The arsenic-vacancy pair (As_Te–v_Cd) in CdTe was studied in HSE06 (remark: As_Te–v_Cd(+2) can rearrange into a lower defect; the host may rearrange around As_Te–v_Cd(-1); As_Te–v_Cd can rearrange into a lower defect), where its transition level ε(+2/-1) measured from the VBM equals 0.63 eV and its transition level ε(+2/-1) measured down from the CBM equals 0.88 eV.

The (11-1) surface of AlGe6Pr2 in C2/m (terminated by 2 Ge over Al) was studied in r²SCAN, where its WF equals 4.29 eV.

Within r²SCAN, AgLa3S7Sn in P63 is found to have an E_above_hull of 0.0 meV atom⁻¹, a cohesive energy Ec of 4.97 eV per atom, a crystal density of 5.00 g/cm3 and a spin-orbit-corrected formation energy per atom of -1.755 eV per atom. As measured, it has a density of 5.158 g/cm³ (hexagonal, X-ray density).

A dilute P solute in Y3Pd2Si3 in Cmcm was studied in r²SCAN (remark: it replaces Si; with a chemical potential of -1.31 eV for the replaced atom), where its E_sol relative to the pure solute element equals -2.44 eV.